- AgZn2AlTe4 (I-42m): PBEsol hole mass (harmonic mean over directions) 0.217 m_e, shear modulus (Hill average) 20.77 GPa, Young's modulus (Hill average) 54.76 GPa, elastic constant C11 68.15 GPa, elastic constant C12 40.71 GPa
- Y3Sc2In2N7 (R-3m): EV93 hole mass (harmonic mean over directions) 0.447 m_e
- Na2BaSiS4 (I-42m): r2SCAN hole mass (harmonic mean over directions) 1.292 m_e
- CaAgGaTe3 (Cm): HLE16 (remark: doubtful) hole mass (harmonic mean over directions) 0.782 m_e
- ZrGeS3Se (Cmc2_1): r2SCAN+rVV10 hole mass (harmonic mean over directions) 0.517 m_e
- Sb2SnSe5 (P1): rVV10 (remark: doubtful) hole mass (harmonic mean over directions) 1.069 m_e
- ordered In0.375Ga0.625N (P3m1): PBEsol hole mass (harmonic mean over directions) 0.297 m_e, shear modulus (Hill average) 77.11 GPa, Young's modulus (Hill average) 199.6 GPa, elastic constant C11 267.7 GPa, elastic constant C12 108.9 GPa
- Sr6Te4SSe (C2/m): r2SCAN hole mass (harmonic mean over directions) 0.424 m_e, highest zone-centre vibration of the computed cell 178.1 cm⁻¹, energy of mixing from Sr6S5Se and Sr6Te5Se in the C2/m structure 24.43 meV/atom